Calculated properties

According to PBEsol, rhombohedral NaBiSTe (space group No. 160) has a minimum optical phonon frequency ω_min at the Γ point (imaginary modes negative) of 80.02 cm^-1, a direction-averaged optical dielectric constant of 11.44 and a direction-averaged n(0) of 3.382.

According to PBEsol, CsK3H4 (space group I4/mmm) (at 1.5 GPa) has a minimum optical phonon frequency ω_min at the Γ point (imaginary modes negative) of 49.41 cm^-1, a direction-averaged optical dielectric constant of 3.090, a direction-averaged n(0) of 1.758 and an extraordinary minus ordinary refractive index of -0.008.

At the PBEsol level, ThSi2-type YSi2 (space group I41/amd) (+1.5% biaxial strain in the (001) plane, other dimensions held) shows a minimum optical phonon frequency ω_min at the Γ point (imaginary modes negative) of 101.5 cm^-1.

According to PET-OMat-S+D3(BJ) (machine-learned potential), rhombohedral ZrSHCl (space group No. 160) (uniaxially strained by +2.4% along [1-100]) has a minimum optical phonon frequency ω_min at the Γ point (imaginary modes negative) of 178.5 cm^-1.

At the r2SCAN level, rhombohedral HgMoF6 (space group No. 166) shows a minimum optical phonon frequency ω_min at the Γ point (imaginary modes negative) of 27.24 cm^-1.

According to r2SCAN, Ga2PSb (space group C2/m) has a minimum optical phonon frequency ω_min at the Γ point (imaginary modes negative) of 66.81 cm^-1.

According to SevenNet-l3i5 (machine-learned potential), L10 MnAl (biaxially strained by -0.8% in the (110) plane) has a minimum optical phonon frequency ω_min at the Γ point (imaginary modes negative) of 268.6 cm^-1.

At the HSE06 level, TiFeO3 (space group Amm2) shows a minimum optical phonon frequency ω_min at the Γ point (imaginary modes negative) of 32.69 cm^-1.

At the PBEsol level, monoclinic AlInGa2N2As2 (space group No. 6) (ε_biax = +4.5% in the (001) plane, all other strains zero) shows a minimum optical phonon frequency ω_min at the Γ point (imaginary modes negative) of 78.27 cm^-1.

At the r2SCAN level, SnGe7Si4 (space group P1) (-1.6% biaxial strain in the (001) plane) shows a minimum optical phonon frequency ω_min at the Γ point (imaginary modes negative) of 67.80 cm^-1.

At the HSE12 level, rhombohedral Sc2GeSe (space group No. 166) shows a minimum optical phonon frequency ω_min at the Γ point (imaginary modes negative) of 141.4 cm^-1.

According to PBEsol, YScCO (space group P63mc) (on the lattice of YAlCO) has a minimum optical phonon frequency ω_min at the Γ point (imaginary modes negative) of 75.36 cm^-1, a direction-averaged optical dielectric constant of 8.880 and a direction-averaged n(0) of 2.980.

According to PET-OMAD-S (machine-learned potential), tetragonal In4BiSb2Se (space group No. 121) has a minimum optical phonon frequency ω_min at the Γ point (imaginary modes negative) of 37.62 cm^-1.

According to HSE06, rhombohedral InGa4P2As3 (space group No. 160) has a minimum optical phonon frequency ω_min at the Γ point (imaginary modes negative) of 44.48 cm^-1.

According to PBEsol, monoclinic Ag2BiAsO6 (space group No. 5) (+2.4% [100] uniaxial strain, lateral dimensions fixed) has a minimum optical phonon frequency ω_min at the Γ point (imaginary modes negative) of 61.65 cm^-1.

At the PET-OMat-S (machine-learned potential) level, trigonal TaRuVN3 (space group No. 143) shows a minimum optical phonon frequency ω_min at the Γ point (imaginary modes negative) of -124.6 cm^-1.

At the r2SCAN level, Na3N (space group Pm-3m) shows a minimum optical phonon frequency ω_min at the Γ point (imaginary modes negative) of 101.0 cm^-1.

At the PET-OMAD-S (machine-learned potential) level, trigonal Mo3IrRhAl3 (space group No. 156) shows a minimum optical phonon frequency ω_min at the Γ point (imaginary modes negative) of 98.42 cm^-1.

According to PBEsol, cubic RhPdCuAl (space group No. 216) (pressure: 6 GPa) has a minimum optical phonon frequency ω_min at the Γ point (imaginary modes negative) of 189.6 cm^-1.

At the HSE06 level, rhombohedral MgZn4Se3Te2 (space group No. 160) (biaxially strained by +2% in the (0001) plane) shows a minimum optical phonon frequency ω_min at the Γ point (imaginary modes negative) of 29.85 cm^-1.

At the PET-OMAD-S (machine-learned potential) level, cubic NaAg3HfSe4 (space group No. 215) shows a minimum optical phonon frequency ω_min at the Γ point (imaginary modes negative) of 34.90 cm^-1.

At the PBEsol level, tetragonal ZrTa2Mo (space group No. 123) shows a minimum optical phonon frequency ω_min at the Γ point (imaginary modes negative) of 80.35 cm^-1, a phonon resistivity ρph perpendicular to c at T = 300 K of 23.73 μΩ·cm, a c-axis electron-phonon resistivity at 300 K of 34.54 μΩ·cm, an electron-phonon mass enhancement parameter λ of 0.887 and a conduction-electron mean free path at 300 K of 3.118 nm.

According to r2SCAN, Al5As3Sb2 (space group R3m) has a minimum optical phonon frequency ω_min at the Γ point (imaginary modes negative) of 43.70 cm^-1.

According to PET-OMat-S (machine-learned potential), MgCdHg4Te6 (space group P3m1) (+1.5% biaxial strain in the (0001) plane, other dimensions held) has a minimum optical phonon frequency ω_min at the Γ point (imaginary modes negative) of 16.33 cm^-1.

According to PET-OMAD-S+D3(BJ) (machine-learned potential), CdCN2 (space group I-42d) (remark: doubtful: it relaxed to a cell whose proportions differ from the given one's by over 8%) has a minimum optical phonon frequency ω_min at the Γ point (imaginary modes negative) of 24.97 cm^-1.

At the MACE-MPA-0 (machine-learned potential) level, cubic HfZrMo4 (space group No. 216) shows a minimum optical phonon frequency ω_min at the Γ point (imaginary modes negative) of 104.1 cm^-1.

At the PBEsol level, rhombohedral Zr2Pt3Al (space group No. 166) shows a minimum optical phonon frequency ω_min at the Γ point (imaginary modes negative) of 31.00 cm^-1.

According to r2SCAN, rhombohedral Hg4Se3Te (space group No. 160) has a minimum optical phonon frequency ω_min at the Γ point (imaginary modes negative) of 15.93 cm^-1.

According to PBEsol, hexagonal Hf2SiC (space group No. 194) has a minimum optical phonon frequency ω_min at the Γ point (imaginary modes negative) of 65.01 cm^-1.

At the PBEsol level, beta-CuAlO2 shows a minimum optical phonon frequency ω_min at the Γ point (imaginary modes negative) of 67.12 cm^-1.

According to PBEsol, NiAl (space group Pmmn) has a minimum optical phonon frequency ω_min at the Γ point (imaginary modes negative) of 136.6 cm^-1, an electron-phonon mass enhancement parameter λ of 0.226 and a conduction-electron mean free path at 300 K of 12.72 nm.

At the PBEsol level, rhombohedral Cd3Mg2STe4 (space group No. 160) shows a minimum optical phonon frequency ω_min at the Γ point (imaginary modes negative) of 21.51 cm^-1.